crystal & symmetry & case & theory & remark & result \\
\hline
tetragonal yttrium gallium oxide Y$_{4}$Ga$_{2}$O & I4/mmm, #139 & (100) face, 11.2 Å thick layer & r2SCAN meta-GGA & - & average nearest-neighbor distance 2.611 Å; film thickness measured between the outermost atomic centers 9.648 Å; shortest interatomic distance d$_{min}$ 2.255 Å \\
tetragonal Mn-Co-Al compound MnCo$_{2}$Al$_{3}$ & P4/mmm, #123 & (110) face, 6.0 Å thick layer & r2SCAN meta-GGA & doubtful & surface energy 2.1 J m-2 \\
orthorhombic ordered In$_{0.75}$Al$_{0.25}$As$_{0.5}$Sb$_{0.5}$ & Pmm2, #25 & - & LC-ωPBE+SOC & - & computed largest gap near E$_{F}$ 4.833 eV; computed energy of the lowest unoccupied state relative to the highest occupied state 4.833 eV \\
cubic Mg-Ti-Cu compound MgTiCu$_{4}$ & F$\bar{4}$3m, #216 & hafnium dopant on a titanium site ($\mathrm{Hf_{Ti}}$), substituted fraction x = 1/4 & r2SCAN meta-GGA & - & DOS within ~0.4 eV of E$_{F}$ 0.566 states/eV per atom \\
tetragonal Cs$_{2}$CuBrCl$_{6}$ & I4/mmm, #139 & - & r2SCAN meta-GGA & - & computed lowest direct bandgap 0.769 eV \\
tetragonal W-Pd-Zn compound WPd$_{9}$Zn$_{2}$ & P4/mmm, #123 & platinum dopant on a palladium site ($\mathrm{Pt_{Pd}}$) (site 2 of 4), substituted fraction x = 1/36 & HSE06 hybrid DFT & - & ΔE$_{sub}$ 0.0 eV \\
ScZrRuGa & P4mm & - & rev-vdW-DF2 & doubtful: it includes the strain energy of another functional's geometry & E$_{form}$ -0.6 eV per atom \\
monoclinic Mn-Ga-Al compound Mn$_{3}$Ga$_{2}$Al$_{2}$ & C2/m, #12 & - & SevenNet-l3i5 (machine-learned potential) & - & E$_{form}$ -0.2 eV per atom \\